DFT results

Q: What does r2SCAN give for Au3In3BiSb2 (P3m1)?
A: The unit cell dimension a is 4.653 angstrom and the c-axis length is 12.28 angstrom.

Q: What does r2SCAN give for Ba2Pd4GaSb3 (P-4m2)?
A: The unit cell dimension a is 4.704 angstrom and the c-axis length is 10.72 angstrom.

Q: What does r2SCAN give for zirconium(II) bromide (ZrBr2) (R-3)?
A: The unit cell dimension a is 13.67 angstrom, the c-axis length is 9.429 angstrom, the volumetric mass density is 4.914 g/cm^3, the ⟨dNN⟩ is 2.685 angstrom and the minimum interatomic distance is 2.665 angstrom.
Experimentally, it has a = 13.577, c = 9.287 Å (Zr6I12 type, X-ray powder diffraction). Experimentally, ZrBr2 (phase not stated) has a density of 5 g/cm³.

Q: What does HSE06 give for Ca4O3F2 (C2/m)?
A: The unit cell dimension a is 11.40 angstrom, the b-axis length is 3.375 angstrom, the c-axis length is 8.607 angstrom, the volumetric mass density is 2.958 g/cm^3, the ⟨dNN⟩ is 2.318 angstrom and the β (conventional cell) is 123.4 °.

Q: What does r2SCAN give for an Y substitutional on Ca in Ca2Pd3Ag (R-3m) (dopant: Y, 12.5%)?
A: The unit cell dimension a is 5.535 angstrom, the c-axis length is 13.18 angstrom, the average distance from the dopant site to its 16 nearest neighbors is 3.236 angstrom and the change in cell volume per atom is -0.065 %.

Task: estimate the r2SCAN result for a Pb substitutional on In (next to 1 P and 3 S) in In5P3S3 (Pm) (1 in every 15 substituted).
Answer: unit cell dimension a 4.137 angstrom, b-axis length 12.32 angstrom, c-axis length 5.851 angstrom, average distance from the dopant site to its 4 nearest neighbors 2.708 angstrom and change in cell volume per atom 1.265 %

Q: What does HSE06 give for Na3Sr3P2Sb (P-62m)?
A: The unit cell dimension a is 7.838 angstrom, the c-axis length is 4.613 angstrom, the volumetric mass density is 3.488 g/cm^3, the ⟨dNN⟩ is 3.082 angstrom and the average distance from P to its 9 nearest neighbors is 3.174 angstrom.

Task: estimate the PBEsol result for KSnBr3 (Cmcm).
Answer: unit cell dimension a 4.297 angstrom, b-axis length 14.04 angstrom, c-axis length 10.92 angstrom, volumetric mass density 4.010 g/cm^3, ⟨dNN⟩ 3.012 angstrom and minimum interatomic distance 2.926 angstrom

Q: What does r2SCAN give for a Te substitutional on Se in Pd2Se3 (R-3c) (1 in every 24 substituted)?
A: The unit cell dimension a is 6.502 angstrom, the c-axis length is 16.90 angstrom, the average distance from the dopant site to its 4 nearest neighbors is 2.645 angstrom and the change in cell volume per atom is 0.906 %.

Task: estimate the r2SCAN result for a Pb substitutional on Ag (site 1 of 2) in Ag2CuAsS4 (I-4) (1 in every 8 substituted).
Answer: unit cell dimension a 5.756 angstrom, c-axis length 10.48 angstrom, average distance from the dopant site to its 4 nearest neighbors 2.812 angstrom and change in cell volume per atom 3.474 %

Q: What does HSE06 give for BaSi2TeO8 (C2/m)?
A: The unit cell dimension a is 8.141 angstrom, the b-axis length is 5.249 angstrom and the c-axis length is 8.028 angstrom.

Task: estimate the r2SCAN result for Ni11SbGe4S16 (I-4m2).
Answer: unit cell dimension a 7.277 angstrom and c-axis length 20.92 angstrom

Q: What does r2SCAN give for Ni substituting for Rh in TaRhCo2 (P4/mmm) (25% Ni)?
A: The unit cell dimension a is 3.705 angstrom, the c-axis length is 3.633 angstrom, the average distance from the dopant site to its 12 nearest neighbors is 2.575 angstrom and the change in cell volume per atom is -1.706 %.

Task: estimate the r2SCAN result for Ba substituting for K (10-fold site) in K3PdH5 (P4/mbm) (1 in 12).
Answer: unit cell dimension a 7.356 angstrom, c-axis length 5.796 angstrom, average distance from the dopant site to its 10 nearest neighbors 2.926 angstrom and change in cell volume per atom 0.448 %

Q: What does HSE06 give for an As substitutional on Se (site 7 of 7) in Mg3Zn4Se7 (R3m) (1 in every 21 substituted)?
A: The unit cell dimension a is 4.088 angstrom, the c-axis length is 71.06 angstrom, the average distance from the dopant site to its 4 nearest neighbors is 2.615 angstrom and the change in cell volume per atom is 0.337 %.

Task: estimate the r2SCAN result for Ag2FeGeSe4 (Pm).
Answer: unit cell dimension a 6.812 angstrom, b-axis length 7.968 angstrom and c-axis length 7.295 angstrom

Q: What does r2SCAN give for Nb2WMo (P4/mmm)?
A: The unit cell dimension a is 3.221 angstrom, the c-axis length is 6.449 angstrom, the volumetric mass density is 11.55 g/cm^3, the ⟨dNN⟩ is 2.789 angstrom and the minimum interatomic distance is 2.787 angstrom.

Task: estimate the r2SCAN result for Ti2TaNbC4 (R-3m).
Answer: unit cell dimension a 3.119 angstrom and c-axis length 30.49 angstrom

Task: estimate the r2SCAN result for a Pb substitutional on Sc in Sc2ZnO4 spinel (1 in every 8 substituted).
Answer: unit cell dimension a 8.818 angstrom, average distance from the dopant site to its 6 nearest neighbors 2.311 angstrom and change in cell volume per atom 3.165 %

Task: estimate the r²SCAN+rVV10 result for V substituting for Mo in Mo2ReSnS8 (Cm) (1 in 4).
Answer: unit cell dimension a 6.664 angstrom, b-axis length 24.18 angstrom, c-axis length 3.232 angstrom, average distance from the dopant site to its 6 nearest neighbors 2.384 angstrom and change in cell volume per atom -0.731 %

Task: estimate the HSE06 result for an As substitutional on Si in wadsleyite (dimagnesium silicate) (Imma) (1 in every 4 substituted).
Answer: unit cell dimension a 5.696 angstrom, b-axis length 11.77 angstrom, c-axis length 8.252 angstrom, average distance from the dopant site to its 4 nearest neighbors 1.839 angstrom and change in cell volume per atom 2.965 %

Q: What does r2SCAN give for a Ni substitutional on Co in cobaltous sulfide (CoS) (P-3m1) (1 in every 18 substituted)?
A: The unit cell dimension a is 3.305 angstrom, the c-axis length is 5.232 angstrom, the average distance from the dopant site to its 8 nearest neighbors is 2.397 angstrom and the change in cell volume per atom is 0.390 %.

Q: What does r2SCAN give for a Sn substitutional on Ti (3-fold site) in Ti8C5 (R-3m) (1 in every 16 substituted)?
A: The unit cell dimension a is 6.141 angstrom, the c-axis length is 14.90 angstrom, the average distance from the dopant site to its 3 nearest neighbors is 2.414 angstrom and the change in cell volume per atom is 0.975 %.

Task: estimate the PBEsol result for a film with its surfaces parallel to the (100) planes of SrPt2ZnGe (film thickness ~9 Å, plane indexed on the ordered lattice).
Answer: unit cell dimension a 4.337 angstrom, b-axis length 10.41 angstrom, ⟨dNN⟩ 2.610 angstrom and thickness excluding van der Waals radii 6.682 angstrom

Q: What does r2SCAN give for a Mo substitutional on Ti (site 2 of 2) in Ti2Ir2Co2ZnGa (P-4m2) (1 in every 8 substituted)?
A: The unit cell dimension a is 4.241 angstrom, the c-axis length is 5.990 angstrom, the average distance from the dopant site to its 8 nearest neighbors is 2.582 angstrom and the change in cell volume per atom is 0.607 %.

Task: estimate the r2SCAN result for a Mo substitutional on Zn in wolframite-type zinc tungsten oxide (1 in every 4 substituted).
Answer: unit cell dimension a 4.682 angstrom, b-axis length 5.708 angstrom, c-axis length 4.985 angstrom, average distance from the dopant site to its 6 nearest neighbors 2.088 angstrom and change in cell volume per atom 1.327 %

Q: What does rVV10 give for Cr substituting for V (site 1 of 2) in W2V2S7Se (P1) (1 in 4)?
A: The unit cell dimension a is 3.224 angstrom, the b-axis length is 5.581 angstrom, the c-axis length is 12.69 angstrom, the average distance from the dopant site to its 6 nearest neighbors is 2.362 angstrom and the change in cell volume per atom is -0.958 %.

Q: What does PBEsol give for a Si substitutional on Ga (next to 4 Sb) in Ga6AsSb5 (C2) (1 in every 24 substituted)?
A: The unit cell dimension a is 6.040 angstrom, the b-axis length is 18.15 angstrom, the c-axis length is 6.046 angstrom, the average distance from the dopant site to its 4 nearest neighbors is 2.611 angstrom and the change in cell volume per atom is 0.241 %.

Q: What does r2SCAN give for CsNa2P (Pmmn)?
A: The unit cell dimension a is 4.972 angstrom, the b-axis length is 6.980 angstrom and the c-axis length is 7.368 angstrom.

Q: What does PBEsol give for Y substituting for Sr (site 2 of 4) in Sr7Ca3 (P-1) (1 in 21)?
A: The unit cell dimension a is 5.729 angstrom, the b-axis length is 8.123 angstrom, the c-axis length is 10.77 angstrom, the average distance from the dopant site to its 12 nearest neighbors is 3.971 angstrom and the change in cell volume per atom is -1.882 %.

Task: estimate the r2SCAN result for an In substitutional on Zn in CdZnGeO4 (Imma) (1 in every 4 substituted).
Answer: unit cell dimension a 6.002 angstrom, b-axis length 6.245 angstrom, c-axis length 8.906 angstrom, average distance from the dopant site to its 6 nearest neighbors 2.179 angstrom and change in cell volume per atom 3.260 %

Q: What does r2SCAN give for Ta substituting for Nb in NbW2Mo (Fm-3m) (12.5% Ta)?
A: The unit cell dimension a is 6.386 angstrom, the average distance from the dopant site to its 8 nearest neighbors is 2.769 angstrom and the change in cell volume per atom is 0.143 %.